Simulation summary

Calculations on Rh<sub>Co</sub> in GaCoCuO<sub>4</sub> (space group Imma) (on 1 of 4 sublattice sites) with r2SCAN+rVV10 (remark: not the ground state) yield a density of states within about 0.4 eV of the Fermi level of 0.377 states/eV per atom, a spin polarisation near the Fermi level of -43.28 %, a net spin moment of the cell of 19.84 μB and a largest spin moment on one atom of 2.775 μB.
Calculations on InAg<sub>2</sub>Mg<sub>8</sub> (space group Imm2) with optB86b-vdW yield a density of states within about 0.4 eV of the Fermi level of 0.344 states/eV per atom.
With r2SCAN+SOC, we obtain for C<sub>i</sub><sup>×</sup> in HfSc<sub>2</sub>B<sub>6</sub> (space group P6/mmm) (27 atoms/cell) a density of states within about 0.4 eV of the Fermi level of 0.200 states/eV per atom.
Calculations on Ag substituting for Pd in Pt5Pd2Zn (space group Pbam) (1 in 8) with PBEsol yield a density of states within about 0.4 eV of the Fermi level of 1.063 states/eV per atom.
Calculations on Fe<sub>5</sub>AlV<sub>2</sub> (space group C222) with PBEsol (remark: doubtful) yield a density of states within about 0.4 eV of the Fermi level of 0.955 states/eV per atom, a spin polarisation near the Fermi level of -40.70 % and a largest spin moment on one atom of 2.100 μB.
With HSE06, we obtain for H<sub>i</sub><sup>×</sup> in InAgSr<sub>6</sub> (space group C2/m) (32 atoms/cell) a density of states within about 0.4 eV of the Fermi level of 0.777 states/eV per atom.
Calculations on a neutral Zn vacancy (site 5 of 5) in Y2NiZn7 (space group P-4m2) (30-atom cell) with optB86b-vdW yield a density of states within about 0.4 eV of the Fermi level of 0.611 states/eV per atom.
With r²SCAN, we obtain for Sn<sub>Sb</sub> in Y<sub>3</sub>Sb<sub>2</sub>S (space group P-3m1) (on 1 of 8 sublattice sites) a density of states within about 0.4 eV of the Fermi level of 0.263 states/eV per atom.
With LDA, we obtain for PdFeSb<sub>4</sub> (space group P2<sub>1</sub>/c) a density of states within about 0.4 eV of the Fermi level of 0.663 states/eV per atom.
Calculations on SnZr<sub>3</sub> (space group Pm-3m) with HSE12 yield a density of states within about 0.4 eV of the Fermi level of 0.700 states/eV per atom.
With rev-vdW-DF2, we obtain for Sb substituting for Cd in SnCdSe2 (space group P4/mmm) (1 in 8) a density of states within about 0.4 eV of the Fermi level of 0.201 states/eV per atom.
With PBEsol, we obtain for V<sub>Si</sub><sup>×</sup> in Cu<sub>2</sub>AuSiS<sub>4</sub> (space group I-42m) (32 atoms/cell) (remark: doubtful: the average over energy may be far from the value at the Fermi level itself, and can even change the other way) a density of states within about 0.4 eV of the Fermi level of 0.569 states/eV per atom.
Calculations on In<sub>Ga</sub> (11-fold site) in Ga<sub>5</sub>ZnY (space group P4/mmm) (on 1 of 20 sublattice sites) with r2SCAN+SOC yield a density of states within about 0.4 eV of the Fermi level of 0.325 states/eV per atom.
Calculations on V<sub>Au</sub><sup>×</sup> (site 1 of 2) in BiSn<sub>5</sub>Cu<sub>4</sub>Au<sub>2</sub> (space group P3m1) (36 atoms/cell) with PBEsol yield a density of states within about 0.4 eV of the Fermi level of 0.363 states/eV per atom.
With r2SCAN+SOC, we obtain for V<sub>Hf</sub><sup>×</sup> (next to 6 Hf, 4 Ni and 5 Si) in NiPdHf<sub>3</sub>Si<sub>3</sub> (space group Amm2) (48 atoms/cell) a density of states within about 0.4 eV of the Fermi level of 0.418 states/eV per atom.
With HSE12s, we obtain for Si<sub>Ge</sub> (site 2 of 2) in Rh<sub>2</sub>CaBaGe<sub>2</sub> (space group P4mm) (on 1 of 8 sublattice sites) a density of states within about 0.4 eV of the Fermi level of 0.405 states/eV per atom.